Simulation summary

With transition-state theory on RPBE//r2SCAN+rVV10, we obtain for the etch step F2(g) → F (on a further Si) + F (on the site's own Si and its neighbour Ge), with the surface's Si-Ge parted (the first reaction of F2 near the Si-Si back bond of (*Ge)(*GeF)(*Si)SiF) on Si0.5Ge0.5(100)-(2×1), with one F on each dimer atom (at a site with one Si that starts bonded to F at 1.59, Si at 2.35, Ge at 2.39 and Ge at 2.47 Å, 1.22 nm² cell) (remark: r2SCAN+rVV10 missed its lab check on barriers; another bond may react more easily; one random arrangement of the alloy; the saddle may be that of another motion) a decadic logarithm of the barrier-crossing frequency per vacant site in s⁻¹ from the gas at 1 Torr and 25 °C of 0.7, a decadic logarithm of the barrier-crossing frequency per vacant site in s⁻¹ from the gas at 1 Torr and 250 °C of 2.0 and a decadic logarithm of the barrier-crossing frequency per vacant site in s⁻¹ from the gas at 1 Torr and 600 °C of 2.9. Calculations on I loss from SiIOCH(CH<sub>2</sub>N(CH<sub>3</sub>)<sub>2</sub>)(CH<sub>3</sub>)* to give SiOCH(CH<sub>2</sub>N(CH<sub>3</sub>)<sub>2</sub>)(CH<sub>3</sub>)* + I* on the Ni/Si-terminated (111) facet of NiSi with RPBE//rev-vdW-DF2 (remark: not checked against measurements) yield an energy change of the surface reaction, each species adsorbed on its own of -1.15 eV.